NiPt₃Si₈ [Pm3̄m, No. 221]
functional: PBEsol
remark: doubtful
mixing energy relative to NiSi₂ and PtSi₂ in the Fm3̄m structure: 20.16 meV atom⁻¹